1. hcp Cu, biaxial ε∥ = -2.4%, (11-20) plane: PBEsol (remark: doubtful) strain energy 11.09 meV per atom
2. Ti4FeMnO8 (F-43m), biaxial ε∥ = +2%, (001) plane: SevenNet-0 (machine-learned potential) strain energy 2.899 meV per atom, mean in-plane stress σ∥ (positive = tensile) 2.166 GPa
3. Al2PAs (R3m), +3% biaxial strain in the (0001) plane: GFN1-xTB (tight binding) strain energy 16.24 meV per atom, mean in-plane stress σ∥ (positive = tensile) 3.842 GPa
4. NiPdSi2 (Pmc21), biaxial ε∥ = +2%, (100) plane: MACE-MPA-0 (machine-learned potential) strain energy 5.306 meV per atom, mean in-plane stress σ∥ (positive = tensile) 3.183 GPa
5. tausonite (TiSrO3), -4.5% axial strain along [111] at fixed cross-section: rigid-ion Morse (force field) strain energy 27.77 meV per atom, uniaxial stress (tension positive) -17.02 GPa
6. MoTe2, nanosheet, biaxial strain ε∥ = +2.4%: PBE strain energy 12.54 meV per atom, avg. in-plane σ2D (tension > 0) 2.233 N/m
7. ZrCu (Pm-3m), +2% equibiaxial strain in (111), other strain components zero: PET-MAD-S 1.6 (machine-learned potential) strain energy 10.16 meV per atom, mean in-plane stress σ∥ (positive = tensile) 4.558 GPa
8. ordered Zr0.5Ti0.5NI (Pmm2), under uniaxial strain of -0.8% in the [100] direction: PBE+D3(BJ) strain energy 0.716 meV per atom, uniaxial stress (tension positive) -1.185 GPa
9. RhBaSrO4 (I4mm), biaxial ε∥ = +2.4%, (001) plane: PET-OMat-S (machine-learned potential) strain energy 9.978 meV per atom, mean in-plane stress σ∥ (positive = tensile) 4.183 GPa
10. θ-Al2O3, under uniaxial strain of +0.5% in the [010] direction: PBEsol strain energy 0.246 meV per atom, uniaxial stress (tension positive) 1.664 GPa
11. 3R-InSe, +1.6% axial strain along [11-20] at fixed cross-section: PBE+D3(BJ) strain energy 1.454 meV per atom, uniaxial stress (tension positive) 0.979 GPa
12. Hf2Ni2Sn (P4/mbm), -1% uniaxial strain along [001]: SevenNet-0 (machine-learned potential) strain energy 0.284 meV per atom, uniaxial stress (tension positive) -0.551 GPa
13. Ca4Cd4As3PCl4 (P-6m2), biaxial ε∥ = +1%, (0001) plane: PBE strain energy 1.544 meV per atom, mean in-plane stress σ∥ (positive = tensile) 0.989 GPa
14. ordered Sn0.25Ge0.5Si0.25O2 (P-1), biaxial ε∥ = -1%, (001) plane: rigid-ion Morse (force field) strain energy 3.052 meV per atom, mean in-plane stress σ∥ (positive = tensile) -5.143 GPa
15. CdCoO2 (R-3m), +3.6% biaxial strain in the (0001) plane: PET-OMat-S (machine-learned potential) strain energy 19.43 meV per atom, mean in-plane stress σ∥ (positive = tensile) 7.322 GPa
16. C15 Ni2Sc, shear strain of +5.4% between the [110] and [001] directions: PET-OMat-S (machine-learned potential) strain energy 9.773 meV per atom, τ 4.218 GPa
17. ordered K1.5Na0.5CrO4 (P-3m1), under uniaxial strain of +1% in the [0001] direction: r2SCAN strain energy 0.272 meV per atom, uniaxial stress (tension positive) 0.750 GPa
18. Al3Pd5 (Pbam), biaxial ε∥ = +1.5%, (010) plane: MEAM (force field) strain energy 5.482 meV per atom, mean in-plane stress σ∥ (positive = tensile) 4.265 GPa
19. Cd6SeSTe4 (P3), under uniaxial strain of -2.4% in the [1-100] direction: Stillinger-Weber (force field) strain energy 3.492 meV per atom, uniaxial stress (tension positive) -1.464 GPa
20. ZnCd2Te3 (Imm2), +1.5% axial strain along [001] at fixed cross-section: r2SCAN strain energy 1.323 meV per atom, uniaxial stress (tension positive) 0.854 GPa
21. Ni3Co (I4/mmm), +3% axial strain along [001] at fixed cross-section: EAM (force field) strain energy 7.097 meV per atom, uniaxial stress (tension positive) 6.662 GPa
22. ordered In0.5Ga0.5As0.5Sb0.5 (Pmm2), biaxial ε∥ = +3%, (001) plane: PBEsol strain energy 11.22 meV per atom, mean in-plane stress σ∥ (positive = tensile) 2.051 GPa
23. BiZn (Pbca), biaxial ε∥ = +1.5%, (001) plane: PET-MAD-S 1.6 (machine-learned potential) strain energy 2.698 meV per atom, mean in-plane stress σ∥ (positive = tensile) 1.049 GPa
24. HfGeSi2O8 (I-4m2), biaxial ε∥ = +0.8%, (001) plane: PBE strain energy 1.212 meV per atom, mean in-plane stress σ∥ (positive = tensile) 2.225 GPa